3R-molybdenum disulfide, rhenium atom occupying a molybdenum lattice site (ReMo), at the allowed chemical potentials that minimize its formation energy; r2SCAN+rVV10 with HSE06 band edges; defect formation energy of the +1 charge state for EF at the valence band edge 0.01 eV; defect formation energy of the 0 charge state for EF at the valence band edge 1.20 eV
orthorhombic La₂Ag₃Ga(010) slab (Pmm2), outermost layer LaAgGa, subsurface LaAg₂; r2SCAN meta-GGA; work function φ 3.50 eV